## BaZn2O3 in Immm, at 300 K
DFT (r2SCAN) results
lattice thermal conductivity within one 100 nm grain (a): 3.4 W/(m K)
lattice thermal conductivity within one 100 nm grain (b): 3.1 W/(m K)
lattice thermal conductivity within one 100 nm grain (c): 2.6 W/(m K)

## CdIn2SnAs4 in I-42m, #121, mobile holes (h⁺)
HSE06 + spin-orbit coupling results
highest power factor over relaxation time (with a coefficient of at least 100 microvolt per K, 300 K): 5.2 ×10¹⁰ W/(m K² s)
highest power factor over relaxation time (with a coefficient of at least 100 microvolt per K, 600 K): 24 ×10¹⁰ W/(m K² s)